r²SCAN ΔSCF gives an In atom (neighbours O at 2.05, 2.08, 2.09 and 2.22 Å; H at 2.02 Å; nearest metal Zn at 3.15 Å; 2.02 Å from the defect) at an O vacancy holding one H (charge +1; as H on metal; the missing O was bonded to 4 In; nearest metals In at 2.1 Å, In at 2.3 Å, In at 2.3 Å, In at 2.5 Å and In at 3.1 Å) in amorphous In-Ga-Zn oxide (In:Ga:Zn = 3:1:1) (remark: not checked against measurements; a learned potential made the glass; without the cell's charged background, about 0.2 eV higher per unit of positive charge) an In 3d core-level binding energy shift relative to the In average in the defect-free film of 0.17 eV.
HSE06 ΔSCF on r²SCAN geometries predicts that an In atom (neighbours O at 2.07, 2.11, 2.30, 2.30 and 2.55 Å; H at 1.76 Å; nearest metal In at 3.03 Å; 1.76 Å from the defect) at an O vacancy holding one H (charge -1; as H on metal; the missing O was bonded to 2 In and 1 Ga; nearest metals In at 1.6 Å, Ga at 1.8 Å, In at 2.2 Å, In at 3.5 Å and In at 3.5 Å) in a-InGaO (In:Ga = 2:1) (remark: not checked against measurements; a learned potential made the glass; it may ionize in a larger cell; metals trap two of the electrons, and in HSE06 such forms are almost never as stable as charge +1; without the cell's charged background, about 0.2 eV higher per unit of positive charge) has an In 3d core-level binding energy shift relative to the In average in the defect-free film of -0.10 eV.
HSE06 ΔSCF on r²SCAN geometries predicts that an In atom (with a share of the trapped electrons; neighbours O at 2.15, 2.17, 2.23 and 2.23 Å; nearest metal In at 2.78 Å; 4.21 Å from the defect) at interstitial H (charge -1; as a hydroxyl; nearest metals Ga at 2.3 Å, Zn at 2.5 Å, In at 2.6 Å, In at 2.8 Å and Zn at 2.8 Å) in amorphous oxide with a metal composition of In:Ga:Zn = 3:1:2 (remark: not checked against measurements; a learned potential made the glass; it may ionize in a larger cell; metals trap two of the electrons, and in HSE06 such forms are almost never as stable as charge +1; without the cell's charged background, about 0.2 eV higher per unit of positive charge) has an In 3d core-level binding energy shift relative to the In average in the defect-free film of -0.70 eV.
LAK ΔSCF on r²SCAN geometries predicts that an In atom (with a share of the trapped electrons; neighbours O at 2.17, 2.22 and 2.23 Å; nearest metal Zn at 2.58 Å; 1.42 Å from the defect) at an O vacancy with one H 2.7 Å away (charge -1; as H on metal; the missing O was bonded to 1 In and 3 Zn; the metals nearest to the vacant site are In at 1.4 Å, Zn at 2.2 Å, Zn at 2.4 Å, Zn at 3.0 Å and In at 3.2 Å) in amorphous form of InGaZnO₄ (remark: not checked against measurements; a learned potential made the glass; metals trap two of the electrons, and in HSE06 such forms are almost never as stable as charge +1; includes a lasting rearrangement of the glass; without the cell's charged background, about 0.2 eV higher per unit of positive charge) has an In 3d core-level binding energy shift relative to the In average in the defect-free film of -0.32 eV.